Compound  Space group  System  Functional  Remark  Result
4H-SiC  -  substitutional Pd on the Si site (Pd_Si), Wyckoff 2b, 4 × C at ⟨d⟩ = 1.89 Å, all Δμ = 0 relative to the elements  rev-vdW-DF2 with HSE06 band edges  not checked against measurements  formation energy with the Fermi level at midgap 5.46 eV; lowest-formation-energy charge state at midgap 0.00 e
O interstitial in a TiN(001)/monoclinic ZrO2(010)/TiN(001) stack containing 5.5 additional O per nm²  -  1.8 angstrom from the electrode's outer atomic plane at interface no. 2, 9.2×10¹³ per square centimetre  PBEsol  one site in one model; the defect moves or rebonds away from this site  defect-to-electrode electron transfer (Bader charge analysis) -0.83; net Bader charge of the O atom -1.05 e
As2Se3  C2/m, monoclinic  interstitial W (W_i)  r2SCAN+rVV10 with HSE06 band edges  a lower state may be missing; a charge may not be stable; a further charge may be stable; this method missed its lab check  highest stable charge state 5 e; minimum stable charge state -2 e
protonolysis channel of the gas-phase TaCl5 + CH3CH(CH3)OH reaction leading to Ta(CH3CH(CH3)O)Cl4 + HCl  -  -  PBE0-D3(BJ)//ωB97X-D3(BJ)  the same calculation in ωB97M-V missed its lab check on activation energies  activation enthalpy at 298 K relative to the separated reactants on the singlet surface -19.9 kJ mol⁻¹
MoP (21-33) twin boundary (WC type)  -  -  r2SCAN + Landauer transport  this method missed its lab check on pure metals' clean boundaries  resistance-area product 2.26 fΩ m²; mean electron reflectance 61.1 %; ballistic Landauer conductance per unit area 0.2707 ×10¹⁵ S/m²
Ti–Sr pair (neutral atoms, isolated)  -  lowest-lying state found, measured from the free-atom dissociation limit  scalar-relativistic r2SCAN  not checked against measurements  interaction energy ΔE_int at 0.25 Å 8859.0 eV; interaction energy ΔE_int at 0.3 Å 5834.2 eV; interaction energy ΔE_int at 0.35 Å 4039.1 eV; interaction energy ΔE_int at 0.4 Å 2768.7 eV; interaction energy ΔE_int at 0.45 Å 1962.4 eV; interaction energy ΔE_int at 0.5 Å 1439.6 eV
bare RuAl(110)  -  etch step SF6(g) → F (on 1 Al) + SF5 (on 2 Ru), where the SF5 is held only through its F, with no bond from its S to the surface (SF6 breaking its S-F bond), 1.00 nm² cell  rev-vdW-DF2//r2SCAN+rVV10  not checked against measurements; its electronic state is in doubt; r2SCAN+rVV10's magnetism here may be an artefact  adsorption energy before reaction (negative if bound) -0.20 eV; energy of reaction, separated reactants to product -3.14 eV
gaseous GeCl2Br2  -  name: dibromodichlorogermane  binary-encounter-Bethe (BEB) theory on Hartree-Fock orbitals with an ωB97M-V threshold  not checked against measurements  Maxwellian-averaged ionization rate coefficient at an electron temperature of 2 eV 2.6e-16 m³/s; Maxwellian-averaged ionization rate coefficient at an electron temperature of 3 eV 2.7e-15 m³/s; Maxwellian-averaged ionization rate coefficient at an electron temperature of 5 eV 2e-14 m³/s; Maxwellian-averaged ionization rate coefficient at an electron temperature of 10 eV 1.1e-13 m³/s
bare NiSi (010) substrate (Pnma axes, b < a, c)  -  -  RPBE on r2SCAN+rVV10 geometries  the thin slab distorts; the surface is metastable, as it has a lower form  work function φ 4.54 eV
the aqueous reaction H2O2 + Si(GeH3)(OSiH3)3 → H2O + Si(OGeH3)(OSiH3)3  -  undissociated molecules at 1 mol/L in pure water, no explicit solvent  r2SCAN-D4/SMD//B3LYP-D4  checked against only a few measurements  free-energy change ΔG from reactants to products at 25 °C -466.6 kJ mol⁻¹
Sr interstitial in a-SiO2  -  in the +2 charge state, mean over the most stable site of each cell  r2SCAN  a learned potential made the glass  net atomic charge of Sr from Bader analysis 1.75 e; total magnetic moment 0 μ_B
TiSi2  Cmcm, orthorhombic  vacancy-mediated Si self-diffusion jump, 3.15 Å hop, Δr = (0, -0.19, 0.5) in fractional coordinates, Si 4c site (NN Si, 2.38 Å) → Si 4c site (NN Si, 2.51 Å)  PBEsol  not checked against measurements  saddle-point energy relative to the initial state 1.66 eV; reverse migration barrier 1.82 eV